Formula; Symmetry; Case; Functional; Remark; Result
CoO4V; Cmcm; (110) facet, 13.5 Å slab; HISS; -; computed band gap 3.36 eV
AlAs2Ga3P2; Amm2; In-for-Al substitution (InAl), substituted fraction x = 1/4; HSE; -; "computed widest gap near the Fermi level 1.888 eV; computed gap between filled and empty levels 1.888 eV"
C4NbTa4Ti3; P3m1; -; GGA-PBEsol; -; formation energy -0.65 eV/atom
O4TaV; P2_1/c; -; HSE; -; largest spin moment on one atom 1.671 μB
C5Hf4Nb; R-3m; N-for-C substitution (NC) (site 3 of 3), substituted fraction x = 1/20; r²SCAN; -; substitution energy -1.43 eV
Mg2S5SeZn4; Cm; neutral Mg vacancy defect (VMg) (site 1 of 2), 36 atoms/cell; HISS; -; "computed widest gap near the Fermi level 3.273 eV; largest spin moment on one atom 0.378 μB"
FeN3Sr3; P6_3/m; Bi-for-Sr substitution (BiSr), substituted fraction x = 1/12; HSE; -; "density of states within about 0.4 eV of the Fermi level 0.047 states/eV per atom; spin polarisation near the Fermi level -14.31 %; net spin moment of the cell 1 μB; largest spin moment on one atom 1.969 μB"
CoRh2Ru; R-3m; (11-20) facet, 6.6 Å slab; r²SCAN; -; "density of states within about 0.2 eV of the Fermi level 1.112 states/eV per atom; spin polarisation near the Fermi level -13.43 %; largest spin moment on one atom 2.222 μB"
NbRu2Al; Fm-3m; -; rMS-RPBEl; -; density of states within about 0.4 eV of the Fermi level 0.086 states/eV per atom
ZnNbF6; P312; (11-20) surface, 12.5 Å film; GGA-PBEsol; -; surface energy 0.74 J/m2
Au2Ge3InMg3; Cm; -; GGA-PBEsol; -; formation energy -0.23 eV/atom
Al3Hf12Zr; P4/mmm; neutral Hf vacancy defect (VHf) (site 4 of 5), 32 atoms/cell; r²SCAN; -; "mean outward shift of the defect site's first shell of neighbours -0.014 Å; largest shift of a host atom 0.101 Å"
Mo2NbW3; Imma; -; MS0; -; computed band gap 0.00 eV
Fe4HfNi; F-43m; -; r²SCAN; -; "density 9.713 g/cm³; mean distance to the nearest neighbour 2.542 Å; lattice constant a 6.804 Å; mean distance from Fe to its 6 nearest neighbours 2.405 Å; mean distance from Ni to its 6 nearest neighbours 2.820 Å"
Al8CoPt2Ru5; I4/mmm; -; r²SCAN; -; "density 9.166 g/cm³; mean distance to the nearest neighbour 2.549 Å; lattice constant a 4.234 Å; lattice constant c 23.65 Å; mean distance from Co to its 8 nearest neighbours 2.553 Å; mean distance from Ru to its 8 nearest neighbours 2.556 Å"
VW8; I4/mmm; -; GGA-PBEsol; without LO-TO splitting; highest zone-center phonon 290 cm-1